MgZnSe$_2$ (#160), (0001) biaxial strain, ε = -3.6% by PBEsol+U => strain energy E$_s$ 21.29 meV atom⁻¹, mean in-plane normal stress in the tension-positive convention -4.064 GPa
chalcopyrite CGSe (#122), uniaxially strained by +0.8% along [100] by DFT-r2SCAN => strain energy E$_s$ 0.240 meV atom⁻¹, longitudinal stress in uniaxial tension (+) or compression (−) 0.446 GPa
NbPtCu$_4$ (#216), (110) biaxial strain, ε = +0.8% by MACE-MPA-0 (machine-learned potential) => strain energy E$_s$ 1.582 meV atom⁻¹, mean in-plane normal stress in the tension-positive convention 2.389 GPa
CdHgZn$_2$S$_4$ (#8), uniaxial [010] strain of +1.5%, laterally clamped by Stillinger-Weber (force field) => strain energy E$_s$ 2.014 meV atom⁻¹, longitudinal stress in uniaxial tension (+) or compression (−) 1.943 GPa
SnSi$_2$Ge$_3$ (#8), +2% (001) biaxial strain, out-of-plane dimension fixed by DFT-PBEsol => strain energy E$_s$ 9.432 meV atom⁻¹, mean in-plane normal stress in the tension-positive convention 3.078 GPa
Li2HgSnSeTe3 (Cm), +2.4% uniaxial strain along [010], other dimensions held by DFT (LDA) => strain energy E$_s$ 3.047 meV atom⁻¹, longitudinal stress in uniaxial tension (+) or compression (−) 1.396 GPa
SnGe$_4$C (#119), (001) biaxial strain, ε = +0.75% by PET-OMAD-S (machine-learned potential) => strain energy E$_s$ 0.791 meV atom⁻¹, mean in-plane normal stress in the tension-positive convention 0.832 GPa
Sn$_3$Si$_5$GeC$_3$ (#8), +3% (001) biaxial strain, out-of-plane dimension fixed by PET-OMAD-S (machine-learned potential) => strain energy E$_s$ 23.17 meV atom⁻¹, mean in-plane normal stress in the tension-positive convention 6.416 GPa
K2SnHfSe4 (P2/m), +1.12% shear strain between [100] and [010] by SOGGA => strain energy E$_s$ 0.335 meV atom⁻¹, stress in shear 0.353 GPa
B$_3$N$_2$P (#44), (100) biaxial strain, ε = +2.4% by DFT-PBEsol => strain energy E$_s$ 19.24 meV atom⁻¹, mean in-plane normal stress in the tension-positive convention 16.24 GPa
calcium difluoride (CaF$_2$) (#225), uniaxial [110] strain of +2%, laterally clamped by DFT-r2SCAN => strain energy E$_s$ 2.342 meV atom⁻¹, longitudinal stress in uniaxial tension (+) or compression (−) 2.741 GPa
FrKI$_2$ (#166), (0001) biaxial strain, ε = +1.5% by PET-MAD-S 1.6 (machine-learned potential) => strain energy E$_s$ 0.894 meV atom⁻¹, mean in-plane normal stress in the tension-positive convention 0.173 GPa
wurtzite beryllium monoxide, (10$\bar{1}$0) biaxial strain, ε = -2% by Tersoff (force field) => strain energy E$_s$ 9.900 meV atom⁻¹, mean in-plane normal stress in the tension-positive convention -11.04 GPa
Ca2SnTe3 (Immm), +2% uniaxial strain along [010], other dimensions held by DFT-PBEsol => strain energy E$_s$ 3.884 meV atom⁻¹, longitudinal stress in uniaxial tension (+) or compression (−) 1.896 GPa
Lu$_2$InSn$_3$O$_6$ (#12), (010) biaxial strain, ε = -3% by DFT-r2SCAN (remark: doubtful) => strain energy E$_s$ 22.40 meV atom⁻¹
Mg$_3$Nb$_2$O$_8$ (#12), uniaxially strained by -1.5% along [001] by DFT (LDA) => strain energy E$_s$ 1.252 meV atom⁻¹, longitudinal stress in uniaxial tension (+) or compression (−) -2.061 GPa